DFT results

According to r²SCAN+rVV10, Tl2AgPaS4 (thallium silver protactinium sulfide) in P2/m has an average QTAIM charge of Tl of 0.60 e, an average QTAIM charge of Ag of 0.49 e, an average QTAIM charge of Pa of 2.30 e and an average QTAIM charge of S of -1.00 e.
At the DFT-r2SCAN level, Ca2ScPt4Ge3 in P-4m2 shows an average QTAIM charge of Ca of 1.44 e, an average QTAIM charge of Sc of 1.58 e, an average QTAIM charge of Pt of -1.19 e and an average QTAIM charge of Ge of 0.10 e.
According to r²SCAN+rVV10, Rb3Na3CaBr8 (rubidium sodium calcium bromide) in R-3m has an average QTAIM charge of Rb of 0.83 e, an average QTAIM charge of Na of 0.88 e, an average QTAIM charge of Ca of 1.56 e and an average QTAIM charge of Br of -0.84 e.
At the DFT-r2SCAN level, Pt3Ge (platinum germanide) in Cmcm shows an average QTAIM charge of Pt of -0.28 e and an average QTAIM charge of Ge of 0.83 e.